First-principles data

Y2O3 (bixbyite), (111) surface, no adsorbates, reaction Y(hfac)3* + 3 H* (on O) → Y vacancy holding 3 H + Y(hfac)3(g) at a top Y atom (originally bonded to 5 O), lateral cell area of 1.94 nm² / HSE06-D3(BJ)//r2SCAN+rVV10 (remark: not checked against measurements; a state may be metastable) / energy to desorb the etch product 6.14 eV
GaAs (space group F-43m), recoiling As atom, bonded to 4 Ga, 144-atom cell at 0 K, kicked along [-0.2 -1 -0.57], 29° from pointing at a bonded neighbour, on a line that passes 1.2 Å from the Ga atom 2.1 Å ahead / r2SCAN molecular dynamics (remark: not checked against measurements; from the kinematics of one head-on collision with a free atom) / lowest H ion impact energy that can deliver the threshold recoil for any residual damage 412 eV / lowest He ion impact energy that can deliver the threshold recoil for any residual damage 112 eV / lowest B ion impact energy that can deliver the threshold recoil for any residual damage 49.0 eV / lowest F ion impact energy that can deliver the threshold recoil for any residual damage 33.5 eV / lowest Ar ion impact energy that can deliver the threshold recoil for any residual damage 23.8 eV / lowest As ion impact energy that can deliver the threshold recoil for any residual damage 21.6 eV
gas-phase reaction SiH3N(CH3)2 + HCl → SiH3Cl + HN(CH3)2 / r2SCAN-D4//ωB97X-D3(BJ) / 298 K reaction enthalpy -42.3 kJ/mol
bare Cu(111), Cl atom (bonded to 3 Cu of the surface) of reacted SiCl4 (split into Cl3Si (on Cu) and Cl (on Cu)), coverage 1.14 per nm² / r2SCAN ΔSCF on r2SCAN+rVV10 geometries (remark: not checked against measurements; other products may be lower) / ΔBE(Cl 2p3/2) vs. Cl bonded to Si in SiCl4(g) (adsorbate-free surface work function Φ added) -3.55 eV / Cl 2p3/2 CLS in the initial-state approximation, relative to Cl bonded to Si in gas-phase SiCl4, after addition of the adsorbate-free slab's work function -0.25 eV / Cl 2p3/2 final-state shift (screening part only) vs. Si-bonded Cl in SiCl4(g), after adding the adsorbate-free surface work function -3.30 eV
CsCl-type GaRu, (001)-oriented single crystal, current direction [100], completely diffuse boundary scattering at the surfaces / r2SCAN + a Boltzmann size-effect model (remark: not checked against measurements; its bulk resistivity comes from a calculation that missed its lab check) / resistivity of a 5 nm wide square wire at 295 K 19.6 μΩ-cm / resistivity of a 10 nm wide square wire at 295 K 14.8 μΩ-cm / resistivity of a 20 nm wide square wire at 295 K 12.4 μΩ-cm
polar orthorhombic (Pca21) ZrO2 with Ni on 3.12% of the cation sites and compensating vacancies on 1.56% of the O sites, stress-free, one quasi-random Zr31NiO63 cell, single domain, axis 1 the long one and 3 along the polarization as counted from fluorite / HSE (remark: not checked against measurements) / piezoelectric charge coefficient (d33) -1.3 pm/V / piezoelectric charge coefficient (d31) -4.1 pm/V / piezoelectric charge coefficient (d32) -2.5 pm/V / piezoelectric charge coefficient (d15) -3.9 pm/V / piezoelectric charge coefficient (d24) 7.4 pm/V / thin-film piezoelectric coefficient d33,f along c, substrate-clamped -3.16 pm/V
4H-SiC (space group P6₃mc) in which Ga replaces 2.08% of the Si atoms (1.0×10²¹ cm⁻³), uncharged dopants in a regular array, each on a hexagonal site next to 4 carbon atoms, r2SCAN lattice as before doping, 3m symmetry at the dopant, SOC ignored / LAK on r2SCAN geometries (remark: the same calculation in HSE06 missed its lab check; another form is close in energy, and other methods may prefer it) / computed change in E_g with doping (host-like valence edge to host-like conduction edge) -0.022 eV
ZnEt2 adsorbed on Si0.5Ge0.5(100)-(2×1), with one Cl on each dimer atom, coverage 0.82 per nm², reacted: split into ZnC2H5Cl (with Cl from the surface, on Cl) and C2H5 (on Ge), 1 Zn-C bond opened / RPBE-D3//r2SCAN+rVV10 (remark: not checked against measurements; one random arrangement of the alloy; other products may be lower) / reactive adsorption energy from the gas (negative if exothermic) -1.14 eV